Calculated properties

Q: What does optB88-vdW//rev-vdW-DF2 give for Al(CH3)2Cl adsorbed on Ru(0001) (remark: the same calculation in rev-vdW-DF2 missed its lab check on binding energies; some starts fell apart, so it may be short-lived)?
A: The Gibbs adsorption energy within the harmonic approximation at 200 °C and 10 Pa is -0.40 eV, the Gibbs adsorption energy within the harmonic approximation at 300 °C and 10 Pa is -0.11 eV and the Gibbs adsorption energy within the harmonic approximation at 400 °C and 10 Pa is 0.17 eV.